{"formula": "rhombohedral CaRu2ZrO6", "sg": "R32", "case": "at 10 GPa", "xc": "DFT (PBE)", "average DOS within approximately ±0.2 eV of the Fermi level [states/eV per atom]": 0.647, "spin polarization near EF [%]": -19.45, "largest on-site spin moment [μB]": 0.490}